DFT results

Within SevenNet-l3i5 (machine-learned potential), CoPt2Si6 in P-3m1 (remark: without LO-TO splitting) is found to have a top zone-centre optical mode of 387 cm^-1.